First-principles data

Formula & Space group & Functional & E$_{form}$ [eV/atom] \\
\hline
GeLa$_{4}$Sb$_{2}$Se & P2/m, monoclinic & r2SCAN+rVV10 & -1.58 \\